Q: What does HSE06 give for TmCuO2 in R-3m?
A: The calculated density is 7.49 g/cm^3 and the decomposition energy (negative if stable) is -10 meV atom⁻¹.

Q: What does r2SCAN+U give for PdCr2O6 in P42/mnm?
A: The calculated density is 5.75 g/cm^3, the decomposition energy (negative if stable) is 14 meV atom⁻¹ and the N(E_F) is 0.20 per eV per atom.